Calculated properties

[PBEsol on HSE06 geometries] zinc-blende SiGe (F-43m), Nb on Si's site, an ordered alloy, charge -1, spin 1, about Td symmetry, nucleus: Si with 4 Ge at 2.39 to 2.40 Å, 7.87 Å from the atom with the most spin, mean of 12 alike: site spin magnetisation (Voronoi-cell integration) = 0.002 electrons
[G0W0@ωB97X-D3(BJ)//ωB97X-D3(BJ)] gaseous SbHMe2, name: hydridodimethylantimony: binding energy of the occupied level numbered 1 from the HOMO, degenerate sets counted once = 8.9 eV
[r2SCAN+rVV10] cluster of 3 Mn atoms on Mo(110) precovered with 0.5 ML of O at threefold sites in a (2×1) pattern, lowest-energy motif found, surface reactions not excluded (remark: this method missed its lab check; it reacts with the surface, and a lower structure may well be missing): binding energy per atom relative to isolated adatoms (positive = bound) = 0.55 eV, cluster binding energy per atom with respect to atoms in vacuum (> 0 if bound) = 3.28 eV
[DFT (r2SCAN)] Nb (Im-3m, no. 229), Pt substituting for Nb at the (112) coherent twin boundary, after a lateral shift from the ideal structure (remark: not checked against measurements): E_seg at the site nearest the fault plane, negative for binding = 0.061 eV
[DFT (r2SCAN)] gallium zinc oxide (amorphous, 1 Ga per 2 Zn), Zn atom (bonded to 4 O; 3.48 Å from the defect) at an O vacancy (charge 0; the missing O was bonded to 1 Ga and 2 Zn; nearest metals Ga at 1.5 Å, Zn at 1.5 Å, Zn at 2.1 Å, Ga at 3.2 Å and Zn at 3.4 Å) (remark: such values missed their lab check; a learned potential made the glass): C_Q (e²qQ/h) of ⁶⁷Zn = 13.5 MHz, electric field gradient asymmetry parameter = 0.61
[DFT (r2SCAN)] diffusion of the substitutional Ni–Ru-vacancy pair along the Σ3 (111)[1-10] STGB of CsCl-type RuAl (remark: not checked against measurements): E_segr vs the same defect in bulk RuAl (<0 = bound) = -0.78 eV
[PBEsol on HSE06 geometries] 4H-SiC (P63mc), Ga on Si's site next to O on C's site, 4H polytype, charge 0, spin 1/2, on the hexagonal site of Si and the quasi-cubic site of C, about C1 symmetry, nucleus: Si with 3 C at 1.85 Å, with the most spin: site spin magnetisation (Voronoi-cell integration) = 0.292 electrons
[HSE06 on r2SCAN geometries] heavily doped AlAs (F-43m) with 3.12% substitution of As by Ge ([Ge] = 6.8×10²⁰ cm⁻³), non-SOC calculation, ordered array of neutral impurities, host at its undoped r2SCAN lattice constants (remark: this method missed its lab check): calculated band-gap change ΔEg for jellium hole doping of the pure host to the same carrier concentration = 0.004 eV, hole effective mass from the plasma frequency (undoped host in jellium, same p) = 0.529 m₀, unscreened free-carrier plasma energy of the dopant-free host under p-type jellium doping to the same carrier concentration = 1.33 eV
[r2SCAN with HSE06 band edges] luzonite Ga3AlAs4, Rh_Ga defect, ordered alloy, at the chemical-potential limit that minimizes the defect formation energy, μ_Rh = -1.3 eV and μ_Ga = -0.68 eV referenced to the elements (remark: not checked against measurements): formation energy (charge +2, Fermi level at VBM) = 1.99 eV, formation energy (charge +1, Fermi level at VBM) = 2.12 eV, formation energy (charge 0, Fermi level at VBM) = 2.60 eV, formation energy (charge -1, Fermi level at VBM) = 3.46 eV, formation energy (charge -2, Fermi level at VBM) = 5.11 eV, formation energy for EF in the middle of the band gap = 2.60 eV
[binary-encounter-Bethe (BEB) theory on G0W0 levels//ωB97X-D3(BJ)] gaseous (CH2SiCl2)2, name: 1,1,3,3-tetrachloro-1,3-disilacyclobutane (remark: not checked against measurements): total electron-impact ionization cross section at 100 eV = 23.3 Å², total electron-impact ionization cross section at 200 eV = 17.9 Å², total electron-impact ionization cross section at 500 eV = 10.2 Å², total electron-impact ionization cross section at 1000 eV = 6.09 Å²
[rev-vdW-DF2] inward diffusion of F at the Si/Ti-terminated C54-TiSi2(131) surface, axes a < b < c, the most weakly bound atom of an adsorbed layer of 9.5 F atoms/nm² (7 per cell), with the others left on the surface, from its most stable site on the surface to that up to 2.15 Å deep (remark: not checked against measurements; metastable, as a structure with a displaced host atom lies lower; rough, as the saddle is mainly a motion of other atoms; the saddle leads to a state with another adatom moved): zero-point energy (ZPE) contribution to the activation barrier = -0.01 eV, attempt frequency at 300 °C = 2.5e+12 s⁻¹
[LDA on r2SCAN+rVV10 geometries] free-standing ZrO2 slab (parent phase: monoclinic P21/c, orientation: (001), cation layers: 6), 2×1 cell, bare faces, 2 lutetium in place of zirconium and 1 oxygen vacancy per 54 Å² cell, dopants in the first cation layer from the surface (remark: not checked against measurements): lutetium dissolution energy (bixbyite Lu2O3 in, monoclinic ZrO2 out) = -0.042 eV per Lu, vacuum-level offset of the doped film minus that of the undoped film (dopant-side face relative to the opposite face) = -0.82 eV
[hybrid DFT (HSE06)] corundum (Al2O3), (La_Al + Hf_Al) complex, lowest-energy structure taken separately for each charge (remark: the supercell may bias an open shell's anisotropy; its two charges lie on unlike sites or axes; not checked against measurements): CTL (0/-1) referenced to the valence band edge, cell volume changed hydrostatically by -1.5% = 7.464 eV, CTL (0/-1) referenced to the valence band edge, cell volume changed hydrostatically by +1.5% = 7.305 eV, defect level E(0/-1) − Ev, (001) biaxial strain of -2% = 7.189 eV, defect level E(0/-1) − Ev, (001) biaxial strain of +2% = 7.324 eV, (0/-1) charge transition level above the VBM at -1% strain under uniaxial stress along [100], most favorable defect orientation = 7.328 eV, (0/-1) charge transition level above the VBM at +1% strain under uniaxial stress along [100], most favorable defect orientation = 7.328 eV
[ωB97M-V//r2SCAN+rVV10] F-covered monoclinic ZrO2(-111), 18.0 F atoms/nm², reaction Zr(NMe2)* + F* + Ga(NMe2)3(g) → Zr(NMe2)2* + GaF(NMe2)2(g) at a top Zr atom (originally bonded to 6 F; already out on the surface, 6.4 Å from its lattice site), rebuilt surface, 1.33 nm² simulation cell (remark: not checked against measurements; includes a rearrangement of the surface; the surface has many rebuilt forms, and lower ones may exist; the surface is metastable, as it has a lower form): energy of reaction for ligand uptake = 0.26 eV
[rev-vdW-DF2] α-cristobalite SiO2(101) with 4.9 single silanols per nm², band of the Si-O stretch of OH bonded to Si and Zr (one mode per cell) at the reacting site before the step Zr-O-H* + Hf(NMe2)4 → Zr-O-Hf(NMe2)3* + HNMe2 (earlier: ZrCl4 binds at O-H and loses Cl as HCl, then H2O replaces the grafted group's Cl with OH, releasing HCl (three times)), 1.6 nm² cell (remark: such values missed their lab check in r2SCAN+rVV10): harmonic vibrational frequency = 834 1/cm
[rev-vdW-DF2//r2SCAN+rVV10] fivefold site on the (100) surface of ScF3, reaction Sc* + N2H4(g) → Sc(N2H4)* at a top Sc atom (originally bonded to 5 F), 1.62 nm² surface cell (remark: not checked against measurements; includes a rearrangement of the surface): energy of reaction for ligand uptake = -1.87 eV
[DFT (r2SCAN)] 2H-WSe2 (P63/mmc), vacancy of W, net spin 2 μB at charge 0 and 3 μB at charge -1, in a metastable form at charge 0 (remark: the spin is unsure; such energies were too low in their lab check): photon energy of vertical emission on electron capture at charge 0, if radiative = 0.72 eV, E_opt (vertical), electron photoionization to the conduction band from charge -1 = 0.86 eV, vertical emission energy for radiative capture of a hole by the defect in charge state -1 = 0.22 eV, vertical absorption energy for exciting a valence band electron to the defect at charge 0 = 0.36 eV
[r2SCAN+rVV10] bilayer of MoSSe (S-Mo-Se from the bottom) on MoSSe (Se-Mo-S from the bottom) with its upper layer shifted 1/6 of the cell's long diagonal from AbA AbA stacking, at -2% biaxial strain, sites lettered from the bottom, anions in capitals, AbA BcB is at 1/3 (remark: not checked against measurements): energy relative to AbA BcB stacking = 44.09 meV per unit cell, interlayer separation measured between the facing planes of atoms = 3.444 angstrom, ΔV (top vacuum − bottom vacuum) = -10.0 mV
[HSE06 on r2SCAN geometries] indium gallium oxide (amorphous, 3 In per 1 Ga), O atom (bonded to 4 In at 2.13 to 2.64 Å), defect-free, melt-quenched sample 8 (remark: such values missed their lab check; a learned potential made the glass): electric quadrupole coupling constant C_Q of the O-17 nucleus = 4.47 MHz
[LDA on r2SCAN+rVV10 geometries] ferroelectric orthorhombic (Pca2_1) Hf0.5Zr0.5O2(001) sandwiched between RuAl(110) electrodes under short-circuit conditions, 8 cation monolayers, ordered alloy, CsCl-type RuAl adapted to the film's in-plane lattice, sharp single-domain model, polarization taken relative to cubic fluorite, top interface with 1/2 additional O per outermost cation, polarization pointing from the bottom interface toward the top (remark: the same calculation in HSE06 missed its lab check): electron injection barrier at the electrode from which the polarization points away = 1.31 eV, Schottky barrier for electrons ΦBn (P toward the contact) = 1.38 eV, hole barrier height for polarization directed away from the interface = 2.68 eV, hole Schottky barrier height with polarization pointing toward the interface = 2.61 eV
[r2SCAN-D4/SMD//B3LYP-D4] Si-Si bond-breaking attack of HF2⁻(aq) on the Si(SiH3)(OH)2-SiH3 cluster model of silicon, with 2 extra explicit water molecules and 1 M etchant, via an associative route (remark: this method missed its lab check; in ωB97M-V/SMD it lies below a neighboring minimum, so is no barrier from that side): G(TS3, 3 H transfers) − ΣG(isolated reactants) at 25 °C = 18.5 kJ mol⁻¹
[ωB97M-V/SMD//B3LYP-D4] acid hydrolysis of the Mo–O bond in the MoO3 cluster model MoO2(OH)-OMoO2OH by aqueous H3O⁺, 4 additional explicit water molecules, 1 M etchant, hydrolysis (remark: this method missed its lab check; the metal has fewer neighbors than in many solids, so may react far more easily than its film; the metal may hold too few waters; ωB97M-V's barriers on metals are below measured ones; forms with a further bridge, which can be much lower, were left out): gas-phase ΔEel part of the activation Gibbs energy at 25 °C = -4.8 kJ mol⁻¹, contribution of implicit solvation to the free energy of activation at 25 °C = -31.5 kJ mol⁻¹, vibrational zero-point term in the activation Gibbs energy at T = 25 °C = 15.7 kJ mol⁻¹, thermal enthalpy contribution to the Gibbs free energy of activation at 25 °C = -3.8 kJ mol⁻¹, entropic contribution (−TΔS‡) to the Gibbs free energy of activation at 25 °C = 67.2 kJ mol⁻¹
[HSE06-D3(BJ)//r2SCAN+rVV10] hydroxylated bixbyite In2O3(111), with 3.4 bridging OH per nm², reaction O-H* + SnI4 → O-SnI3* + HI (first ligand exchange), 1.78 nm² cell (remark: not checked against measurements): E_ads before reaction (negative = bound) = -2.11 eV, energy change on going from the separated reactants to the separated products = -0.07 eV, reaction energy at the most stable site found, from separated reactants to separated products = -0.55 eV, reaction energy from separated reactants to adsorbed products, before desorption = -0.57 eV, energy of desorption of the gaseous product = 0.50 eV
[DD-r2SCAN] β-Si3N4, (C_Si + C_Si) complex, total magnetic moment 0 μB for q = -2 and 1 μB for q = -3, metastable configuration at q = -2 (remark: it has rearranged away from the named sites; one charge is never the lowest (negative U)): ΔQ in the one-dimensional configuration coordinate diagram (-2/-3) = 3.78 amu^½ Å, maximum displacement of any atom between the q = -2 and q = -3 geometries = 0.79 angstrom
[DFT (r2SCAN)] gallium zinc oxide (amorphous, 1 Ga per 5 Zn), Ga atom (bonded to 4 O at 1.81 to 1.90 Å), defect-free, melt-quenched sample 7 (remark: such values missed their lab check; a learned potential made the glass): nuclear quadrupole coupling constant C_Q of ⁷¹Ga = -9.8 MHz, electric field gradient asymmetry parameter = 0.30
[HSE06 ΔSCF on r2SCAN+rVV10 geometries] pristine AlN(10-10), N atom (in C2H6N; bonded to H and 2 C, and to Al of the surface) of reacted Sn(NMe2)4 (split into C4H12N2Sn (on Al and N), C2H6N (on Al and N) and C2H6N (on Al)), coverage = 0.59/nm2 (remark: its lab check passed, but had no case like this; other products may be lower): EB(N 1s) (adsorbate-free surface E_vac = 0, calibrated to one experimental line) = 405.36 eV, ΔBE(N 1s) vs. the substrate peak = 4.24 eV
[DFT (r2SCAN)] NbAs (I41md, no. 109), suspended (001)-oriented film, 2.95 nm in thickness,, 20 atomic layers thick, inequivalent surfaces, Nb termination on top (remark: magnetic here, unlike the bulk, perhaps spuriously): density of states at the Fermi level = 0.193 states/(eV atom)
[PBEsol on HSE06 geometries] diamond-cubic Ge, Cu_Ge defect, at the measured lattice, charge 0, spin 1/2, about Cs symmetry, nucleus: Ge with 4 Ge at 2.45 to 2.47 Å, 6.12 Å from the atom with the most spin, mean of 4 alike (remark: probably depends on the cell's size; sensitive to the k-mesh; the isotropic part lacks core polarization): isotropic ⁷³Ge hyperfine constant = -1.97 MHz, ⁷³Ge dipolar hyperfine constant T (A∥ = a_iso + 2T) = -0.88 MHz
[r2SCAN+rVV10//rev-vdW-DF2] reaction Ni(CH2CHCH2)2(g) + 2 SiH2I2(g) → NiSi(s) + SiI4(g) + 2 C2H4(g) + C2H2(g) + 2 H2(g) (remark: this method missed its lab check, putting depositions too far uphill): reaction energy (electronic) = 0.98 eV, ΔG at 200 °C with each gas at 1 bar = -1.02 eV, ΔG at 300 °C with each gas at 1 bar = -1.39 eV, ΔG at 400 °C with each gas at 1 bar = -1.77 eV
[r2SCAN-D4//ωB97X-D3(BJ)] gas-phase dissociation MgCp(vinyl) → MgCp + C2H3 (remark: not checked against measurements): D_0 = 2.80 eV
[DFT (r2SCAN)] cubic Y2O3 (Ia-3, no. 206), K_i defect, in the lowest-energy configuration along its migration path (remark: not checked against measurements): relaxation volume ΔV_rel of the +1 charge state, Fermi energy at the valence band edge = 13.8 Å3, relaxation volume at charge +1, Fermi level at the bottom of the conduction band = 18.1 Å3
[r2SCAN+rVV10] In3AlAs4 (P-43m), Pt on In's site, an ordered alloy: nearest-neighbor Pt-As distance (charge state +2) = 2.42 angstrom, off-center displacement of Pt (charge state +2) = 0.02 angstrom, nearest-neighbor Pt-As distance (charge state 0) = 2.43 angstrom, off-center displacement of Pt (charge state 0) = 0.20 angstrom